Simulation summary

compound  space group  case  theory  remark  result  experiment
BiMnO3  Pnma  (100) surface, 11.2 Å film  CHGNet 0.3.0 (machine-learned potential)  -  surface energy per unit area 0.31 J/m^2  -
Ba<sub>3</sub>Ag<sub>4</sub>Sn<sub>2</sub>  #12  (001) surface, 9.3 Å film  HSE  -  DOS near E<sub>F</sub> (about ±0.2 eV) 0.589 states/eV per atom  -
Ti<sub>2</sub>Rh<sub>3</sub>  #139  (001) surface, 7.5 Å film  LDA  -  calculated band-gap energy 0.00 eV  -
CaRuO3  R-3c  (11-20) surface, 11.0 Å film  HSE  -  magnetization M 0.40 μ_B/atom  -
Sc<sub>2</sub>Te<sub>3</sub> (scandium(III) telluride)  #148  (11-20) surface, 10.6 Å film  GGA-PBEsol  -  EA 4.95 eV  -
Sc8Si3Te4Se  R-3m  neutral Te vacancy (site 1 of 2), 32-atom cell, from the pure elements  SevenNet-l3i5 (machine-learned potential)  -  defect formation enthalpy ΔH<sub>f</sub> 3.08 eV  -
Ga<sub>2</sub>Al<sub>3</sub>As<sub>3</sub>Sb<sub>2</sub>  #44  -  HSE  -  calculated largest E<sub>g</sub> near the Fermi energy 1.395 eV; calculated E<sub>LUMO</sub> − E<sub>HOMO</sub> 1.395 eV  -
Ba<sub>2</sub>Pt<sub>3</sub>Zn<sub>6</sub>  #189  (10-10) surface, 20.3 Å film  GGA-PBEsol  -  surface energy per unit area 0.78 J/m^2  -
Al<sub>6</sub>P<sub>5</sub>As  #5  -  r2SCAN+D3(BJ)-ATM  -  atomic volume 20.7 Å^3/atom  -
hexagonal lanthanum oxide  -  substitutional scandium impurity at the lanthanum site (Sc<sub>La</sub>), 1 in 18  B3PW91  -  calculated largest E<sub>g</sub> near the Fermi energy 5.625 eV; calculated E<sub>LUMO</sub> − E<sub>HOMO</sub> 5.625 eV  undoped La2O3 (P-3m1): band gap = 5.7 eV
NiTeO<sub>2</sub>  #166  substitutional fluorine impurity at the oxygen site (F<sub>O</sub>), 1 in 16  HSE  -  total spin moment per cell 0.780 μ_B; highest spin moment of any atom 1.736 μ_B  -
CaHfBr6  Pmma  -  r2SCAN+D3(BJ)  -  atomic volume 27.2 Å^3/atom  -
Pt5Ni7  C2/m  Cu substituting for Ni (site 2 of 3), 1 in 21  GGA-PBEsol  -  unit cell dimension a 7.372 Å; unit-cell edge length b 7.471 Å; c 5.776 Å; average of the 12 shortest interatomic distances from the doping site 2.600 Å; relative change in mean atomic volume 0.163 %  -
Ba<sub>2</sub>PbPdO<sub>4</sub>  #139  -  MACE-MPA-0 (machine-learned potential)  doubtful: the cell and its end members may not have kept one structure  Ba<sub>3</sub>PdO<sub>4</sub>–Pb<sub>3</sub>PdO<sub>4</sub> mixing energy (I4/mmm endmembers as reference) -68.77 meV per atom  -
Hf<sub>2</sub>AlN  #166  (11-20) surface, 4.7 Å film  SOGGA  -  DOS near E<sub>F</sub> (about ±0.2 eV) 0.488 states/eV per atom  -
NaLiNb<sub>2</sub>Se<sub>4</sub>  #164  -  GGA-PBEsol  -  C<sub>13</sub> 38.30 GPa; C<sub>33</sub> 113.5 GPa; C<sub>44</sub> 42.13 GPa; Poisson's ratio (Voigt–Reuss–Hill average) 0.231; longitudinal acoustic velocity (polycrystalline average) 4.779 km/s; aggregate shear-wave velocity V<sub>S</sub> 2.827 km/s  -
TaMoS<sub>3</sub>Te  #10  two-dimensional (2D) nanosheet, 1 layer  HSE  -  DOS near E<sub>F</sub> (about ±0.2 eV) 0.361 states/eV per atom  -
chalcopyrite BeSiP<sub>2</sub>  -  substitutional sulfur impurity at the phosphorus site (S<sub>P</sub>), 1 in 32  HSE  -  calculated largest E<sub>g</sub> near the Fermi energy 1.734 eV; calculated E<sub>LUMO</sub> − E<sub>HOMO</sub> 0.000 eV  -
KIrSe<sub>2</sub>  #166  -  PET-OMAD-S (machine-learned potential)  without LO-TO splitting  highest-frequency Γ mode without LO–TO splitting 218 cm^-1  -
Y2CuSe  Cmcm  (100) surface, 7.7 Å film  LDA  doubtful: it includes the strain energy of another functional's geometry  surface energy per unit area 1.42 J/m^2  -
Nb<sub>2</sub>V<sub>3</sub>Fe  #194  -  HSE  doubtful: it includes the strain energy of another functional's geometry  formation energy from the elements 0.07 eV atom⁻¹  -
HfZrSbAs  #186  substitutional tantalum impurity at the zirconium site (Ta<sub>Zr</sub>), 1 in 8  mBEEF  doubtful: it includes the strain energy of another functional's geometry  ΔE<sub>sub</sub> 2.14 eV  -
BaScAs  #129  substitutional lead impurity at the arsenic site (Pb<sub>As</sub>), 1 in 8  r²SCAN  -  ΔE<sub>sub</sub> 1.97 eV  -
BaCuCrS<sub>3</sub>  #11  -  HSE  doubtful  conduction-band effective mass 0.52 mₑ  -